Within r2SCAN meta-GGA, Ge1 Li2 Mo1 O6 [R3, #146] is found to have a V/N of 9.4 A^3/atom.
Bi1 Se2 Tl1 [R3m, #160] was studied in r²SCAN+rVV10, where its V/N equals 29.7 A^3/atom.